Calculated properties

Ba4In2P [I4/mmm] | r2SCAN meta-GGA | nearest-neighbour bond length d(Ba–P) 3.38 Å | nearest-neighbour bond length d(Ba–In) 3.61 Å
Hf6IrTe2 [P-62m] | r2SCAN meta-GGA | Drude plasma energy ħΩ_p 3.50 eV | RMS Fermi velocity 4.43 ×10⁵ m/s | figure of merit ρ_0λ 18.0 ×10⁻¹⁶ Ω m² | minimum plasma frequency 1.75 eV | plasma frequency along the direction where it is highest 5.55 eV | ρλ product along the best axis 7.26 ×10⁻¹⁶ Ω m²
Ca8Rh2Ga [Cm] | r2SCAN meta-GGA | density of states at the Fermi level 0.82 per eV per atom
In2Ga4Bi [P2/m] | r2SCAN meta-GGA | average Bader charge of In 0.09 e | average Bader charge of Ga -0.04 e | average Bader charge of Bi -0.04 e